DFT results

Task: estimate the DD-r2SCANH with spin-orbit coupling result for AgHfIrS4 (Imma).
Answer: computed energy band gap 1.32 eV

Task: estimate the HSE result for copper niobium molybdenum selenide (CuNbMo₂Se₆) (#10).
Answer: computed energy band gap 0.82 eV

Q: What does HSE give for lead hafnium nitride (PbHfN₂) (#164)?
A: The computed energy band gap is 0.90 eV.

Q: What does HSEsol give for Sn₈InZn₇Cu₁₆PTe₇Se₂₄ (#8)?
A: The computed energy band gap is 0.50 eV.

Q: What does HSE give for HfBa₂Se₂S₂ (#139)?
A: The computed energy band gap is 1.37 eV.

Task: estimate the r²SCAN result for La2Hf3O9 (P-3c1).
Answer: computed energy band gap 4.51 eV

Task: estimate the r²SCAN result for intermetallic Ni₈Zn₃Ga₃Sn₁₀ (#160).
Answer: computed energy band gap 0.00 eV

Task: estimate the HSE result for TiFe₁₅CdGe₇O₃₂ (#8).
Answer: computed energy band gap 1.42 eV